Computed values

Compound, Case, Functional, Remark, C_Q(⁷¹Ga) [MHz], η_Q
low-density non-crystalline InGaZnO4 (mass density 5.24 g/cm³), "Ga atom (neighbours O at 1.83, 1.85 and 1.94 Å; H at 1.59 Å; nearest metal Ga at 3.02 Å; 1.59 Å from the defect) at an O vacancy holding one H (charge +1; as H on metal; the missing O was bonded to 2 Ga and 1 Zn; nearest metals Ga at 1.8 Å, Zn at 2.0 Å, Ga at 2.7 Å, Zn at 3.1 Å and Zn at 3.6 Å)", LAK on r2SCAN geometries, such values missed their lab check; a learned potential made the glass, 16.6, 0.83